Calculated properties

## Mg3NbO4 in Cmmm
GGA-PBEsol results
Debye temperature (elastic): 731.4 K

## HfTa3SiC2 in Cmcm
GGA-PBEsol results
Debye temperature (elastic): 407.3 K

## MnMoP2 in P63/mmc
GGA-PBEsol results
Debye temperature (elastic): 618.5 K

## Mg3Cd2ZnS6 in P3m1
GGA-PBEsol results
Debye temperature (elastic): 280.5 K